First-principles data

the gas-phase dissociation RuO2F → RuOF + O by B2GP-PLYP-D3(BJ)//ωB97X-D3(BJ) (remark: not checked against measurements; a ground state's spin is unsure; spin-contaminated) -> bond strength (BDE, 0 K) 5.07 eV
the gas-phase dissociation Ir(CO)2(NO) → Ir(CO)(NO) + CO by PBE0-D3(BJ)//ωB97X-D3(BJ) (remark: not checked against measurements) -> bond strength (BDE, 0 K) 1.77 eV
WCl₃Br + Br channel of gas-phase WCl₃Br₂ dissociation by r2SCAN-D4//ωB97X-D3(BJ) (remark: not checked against measurements) -> bond strength (BDE, 0 K) 2.27 eV
gas-phase dissociation Si(nPr)Cl → SiCl + nPr by ωB97M-V//ωB97X-D3(BJ) (remark: not checked against measurements) -> bond strength (BDE, 0 K) 3.03 eV
gas-phase dissociation Sn(OMe)3 → Sn(OMe)2 + OCH3 by r2SCAN-D4//ωB97X-D3(BJ) (remark: not checked against measurements) -> bond strength (BDE, 0 K) 1.23 eV
gas-phase dissociation HfCp(OMe) → Hf(OMe) + Cp by r2SCAN-D4//ωB97X-D3(BJ) (remark: not checked against measurements) -> bond strength (BDE, 0 K) 4.29 eV
gas-phase dissociation HfEt(NMe2)3 → HfEt(NMe2)2 + NMe2 by r2SCAN-D4//ωB97X-D3(BJ) (remark: not checked against measurements) -> bond strength (BDE, 0 K) 3.95 eV
gas-phase dissociation MnMe(CO)2 → Mn(CO)2 + CH3 by B2GP-PLYP-D3(BJ)//ωB97X-D3(BJ) (remark: not checked against measurements; spin-contaminated) -> bond strength (BDE, 0 K) 1.77 eV
the gas-phase dissociation RuBr(CO)3 → Ru(CO)3 + Br by r2SCAN-D4//ωB97X-D3(BJ) (remark: not checked against measurements) -> bond strength (BDE, 0 K) 3.03 eV
reaction Pt(CO)₃(g) → Pt(CO)₂(g) + CO(g) by ωB97M-V//ωB97X-D3(BJ) (remark: not checked against measurements) -> bond strength (BDE, 0 K) 0.91 eV
gas-phase dissociation HfMeCl2 → HfCl2 + CH3 by r2SCAN-D4//ωB97X-D3(BJ) (remark: not checked against measurements) -> bond strength (BDE, 0 K) 3.19 eV
Mo(CO)₂ + H channel of gas-phase MoH(CO)₂ dissociation by ωB97M-V//ωB97X-D3(BJ) (remark: not checked against measurements; a ground state's spin is unsure) -> bond strength (BDE, 0 K) 2.85 eV
OsF₅ + F channel of gas-phase OsF₆ dissociation by B2GP-PLYP-D3(BJ)//ωB97X-D3(BJ) (remark: not checked against measurements) -> bond strength (BDE, 0 K) 3.43 eV
gas-phase dissociation GeCl3(OPh) → GeCl3 + OPh by B2GP-PLYP-D3(BJ)//ωB97X-D3(BJ) (remark: not checked against measurements; spin-contaminated) -> bond strength (BDE, 0 K) 3.11 eV
HfCl₂ + I channel of gas-phase HfCl₂I dissociation by ωB97M-V//ωB97X-D3(BJ) (remark: not checked against measurements; includes a large, rough spin-orbit shift) -> bond strength (BDE, 0 K) 3.42 eV
the gas-phase dissociation SbFCl → SbCl + F by CCSD(T)//ωB97X-D3(BJ) (remark: not checked against measurements) -> bond strength (BDE, 0 K) 4.35 eV